| Compound | Symmetry | Case | Theory | Enthalpy of formation [eV atom⁻¹] |
|---|---|---|---|---|
| MoNiP2 | P63/mmc | - | r2SCAN | -0.63 |
| K₂CuTaSe₄ | No. 70 | - | r2SCAN+rVV10 | -1.09 |
| Nb₂ReRh | No. 225 | - | r2SCAN | -0.26 |
| KLi₃Ta₄O₁₂ | No. 204 | - | r2SCAN+rVV10 | -2.95 |
| CsSb₂Br₇ | No. 139 | - | r2SCAN+rVV10 | -0.93 |
| MgS₂ | No. 58 | - | r2SCAN | -1.07 |
| Li₂SiCl₆ | No. 162 | - | r2SCAN+rVV10 | -1.56 |
| PtSeS | F-43m | - | r2SCAN+rVV10 | -0.43 |
| LaBN₂ | No. 36 | - | r2SCAN | -1.51 |
| Na2ScInO4 | R-3m | - | r2SCAN+rVV10 | -2.54 |
| chromium(II) selenide (CrSe) | No. 129 | - | r2SCAN+rVV10 | -0.53 |
| NaLiCu₂O₄ | No. 2 | - | r2SCAN | -1.18 |
| As8O13 | Pmn21 | - | r2SCAN+D4 | -1.27 |
| Ca₄Tl₃F₂ | No. 139 | - | r2SCAN+rVV10 | -1.76 |
| TiMo | No. 129 | - | r2SCAN | -0.07 |
| Zr₂Ag₃ | No. 139 | spin polarization neglected | r2SCAN | 0.00 |
| Ti₄NbTc | No. 12 | - | r2SCAN | -0.17 |
| barium bromoiodide (BaIBr) | No. 129 | - | r2SCAN | -2.33 |
| PbSnS₂ | No. 11 | - | r2SCAN+rVV10 | -0.58 |
| KPd₃Si₂ | No. 74 | - | r2SCAN | -0.58 |
| Sr₂MgTeO₆ | No. 87 | - | r2SCAN | -2.55 |
| AlPN2 | Cc | - | HSE06 | -0.80 |
| BaSbAsO₆ | No. 149 | - | r2SCAN | -1.97 |
| NaSbTe2 | R-3m | - | r2SCAN+rVV10 | -0.53 |